Calculated properties

* LaNb2Ru2 in I4/mmm: r2SCAN real permittivity ε′ at 633 nm 5.6, imaginary dielectric function ε_2(633 nm) 24
* AgAu2Zn in Immm: r2SCAN lightness (L*) 88, a* 3, color parameter b* 12, CIE 1976 a,b chroma 12
* AgTe5 in Cmcm: r²SCAN+rVV10 ρ × λ (worst axis) 17.1 ×10⁻¹⁶ Ω m²
* Cs2MnVS4 in Fddd: r²SCAN+rVV10 Cs 5p electron count per atom (filled states) 6.0, Cs 5p-band center vs. VBM (occupied states) -8.69 eV, Mn 3d electron count per atom (filled states) 5.4, Mn 3d-band center vs. VBM (occupied states) -2.89 eV, V 3d electron count per atom (filled states) 3.8, V 3d-band center vs. VBM (occupied states) -2.87 eV
* AlCuGaIr in Cmme: r2SCAN lightness (L*) 76, a* 3, color parameter b* 2, CIE 1976 a,b chroma 4
* Cr4CuPt15 in P4/mmm: r2SCAN magnetic moment 0.00 μ_B/atom
* C12H12Br4N2O4 in C2/c: r²SCAN+rVV10 CBM effective mass 9.50 m_0
* KLuPo2 in R-3m: HSE06 calculated min. direct gap 2.16 eV, calculated band-gap energy (incl. SOC) 0.82 eV, calculated direct band gap with SOC 1.25 eV
* CaO13P3Sn3 in P21/m: r2SCAN V_zz(Ca) -5.44 ×10²¹ V/m², η of the EFG at Ca 0.51, Ca NQCC (absolute value) 5.37 MHz, highest Ca NQR frequency 1.12 MHz
* AsBr6Tl3 in P21/c: r²SCAN+rVV10 average Bader charge of Tl 0.70 e, average Bader charge of As 1.06 e, average Bader charge of Br -0.52 e
* As2PdZr2 in P63/mmc: r2SCAN bulk modulus B 140 GPa
* CeO6PdRa2 in Fm-3m: r2SCAN Ce 5d electron count per atom (filled states) 1.7, Ce 5d-band center vs. VBM (occupied states) -2.87 eV, Ce 4f electron count per atom (filled states) 1.0, Ce 4f-band center vs. VBM (occupied states) -1.45 eV, Pd 4d electron count per atom (filled states) 7.9, Pd 4d-band center vs. VBM (occupied states) -3.36 eV
* Pd3S16Ta4 in C2/m: r²SCAN+rVV10 calculated energy gap 0.00 eV
* Cl4I2Rb2Th in I4/mmm: r²SCAN shifted to the HSE06 gap+SOC n(E ⊥ c) at 589 nm 1.80, n (E ∥ c, λ = 589 nm) 1.87
* copper disulfide in R-3m: r2SCAN nearest-neighbour spacing d(S–S) 2.03 angstrom, shortest Cu–S distance 2.43 angstrom
* Sr6Zn5Al in Cmmm: r2SCAN ρ × λ (worst axis) 20.9 ×10⁻¹⁶ Ω m²
* AsLa6S2Sb3 in C2/m: r²SCAN+rVV10 La 5d electron count per atom (filled states) 2.0, La 4f electron count per atom (filled states) 0.2, centroid of the occupied La 4f PDOS (E_F = 0) -2.02 eV, Sb 5s electron count per atom (filled states) 1.5, centroid of the occupied Sb 5s PDOS (E_F = 0) -9.02 eV, Sb 5p electron count per atom (filled states) 3.7
* RuSe2Br6 in C2/m: r²SCAN+rVV10 Ru 4d electron count per atom (filled states) 7.1, Ru 4d-band center vs. VBM (occupied states) -1.70 eV, Se 4p electron count per atom (filled states) 3.7, Br 4p electron count per atom (filled states) 5.2, Br 4p-band center vs. VBM (occupied states) -2.84 eV
* ordered Cs2.5K0.5Bi in P-6m2: r²SCAN+rVV10 shortest Cs–Bi distance 3.75 angstrom, shortest K–Bi distance 3.75 angstrom, nearest-neighbour spacing d(Cs–Cs) 3.91 angstrom
* In2La6O in Fm-3m: r2SCAN In 5p electron count per atom (filled states) 2.2, centroid of the occupied In 5p PDOS (E_F = 0) -1.35 eV, O 2p electron count per atom (filled states) 4.6, centroid of the occupied O 2p PDOS (E_F = 0) -5.59 eV
* MgPt2Ag in I4/mmm: r2SCAN mean imaginary dielectric constant ε₂ due to interband transitions at wavelengths of 800 to 2500 nm 22
* Co3Mo2Rh3 in P-6m2: r²SCAN+SOC anisotropy constant K 0.83 MJ/m³, MAE 0.18 meV per magnetic atom
* F2OSn2 in P42/nmc: HSE06 calculated min. direct gap 3.24 eV, calculated band-gap energy (incl. SOC) 3.06 eV, calculated direct band gap with SOC 3.23 eV
* Ba4PbSe5 in I4: r²SCAN shifted to the HSE06 gap+SOC threshold energy for direct absorption of 1 per micrometer 2.83 eV, calculated onset energy in excess of the band gap E_g 0.14 eV, threshold energy for direct absorption of 10 per micrometer 2.83 eV, linear absorption coefficient (direct transitions, 589 nm) 0.00 per μm, photovoltaic efficiency limit of a 0.5 μm film from direct optical transitions 6.3 %